DFT results

Crystal  Case  Theory  Remark  log10 of the ratio of the uptake rate on Mo(110) to that on SiOCH at 150 °C
bare Mo(110) versus methylated amorphous SiO2 (a model of SiOCH), with 2.8 Si-CH3 and 1.4 OH per nm²  initial uptake of bis(ethylbenzene)molybdenum with no inhibitor, precursor at 10 Pa  transition-state theory on r2SCAN+rVV10 (no better than guessing on published processes)  this method missed its lab check on sticking probabilities; first steps on ideal surfaces, not a film's selectivity; one patch of a glass that a learned potential made; the slab may have a lower form; this approach missed its lab check on selectivity; uptake on Mo(110) may be too high; uptake on SiOCH may be too low  14.1